PBEsol+SOC run on CuMoF6 (R-3, No. 148) finished: net magnetization = 0.1 μB/atom
r²SCAN run on Cs2MoOBr5 (I4mm, No. 107), on the lattice of Cs2MoOCl5 finished: net magnetization = 0.1 μB/atom
GGA-PBEsol run on MnSiO3 (R-3) finished: net magnetization = 0.0 μB/atom
r²SCAN+SOC run on K2MoCl4Br2 (I4/mmm, No. 139) finished: net magnetization = 0.2 μB/atom
LAK run on Li3RhO4 (Cmmm) (remark: not the ground state) finished: net magnetization = 0.2 μB/atom
SCAN+rVV10 run on GdSiO (C2/m, No. 12) finished: net magnetization = 0.0 μB/atom
BEEF-vdW run on SrRuTeO6 (P312, No. 149), -1.6% uniaxial strain along [0001] finished: net magnetization = 0.2 μB/atom
GGA-PBEsol run on Ni3Ag (Pmm2, No. 25) finished: net magnetization = 0.4 μB/atom
r²SCAN run on GdCuO2 (P63/mmc), at 4.5 GPa finished: net magnetization = 1.8 μB/atom
LDA (VWN) run on VHfS3Se (P3m1, No. 156) finished: net magnetization = 0.2 μB/atom
mTASK run on LiCrSe2 (R3m, No. 160) finished: net magnetization = 0.8 μB/atom
LDA run on RhNiCuSn (F-43m, No. 216), on the lattice of RhNiCuGa (remark: doubtful) finished: net magnetization = 0.0 μB/atom
GGA-PBEsol run on LuNiF6 (R-3, No. 148), on the lattice of LuRhF6 finished: net magnetization = 0.1 μB/atom
AM05 run on Mn3Pt (Pm-3m, No. 221), +1% biaxial strain in the (110) plane finished: net magnetization = 0.4 μB/atom
GGA-PBEsol run on Ca3ZnV2O8 (R-3m) finished: net magnetization = 0.1 μB/atom
r²SCAN0 run on MgCoMn3O8 (P63mc, No. 186) (remark: not the ground state) finished: net magnetization = 0.9 μB/atom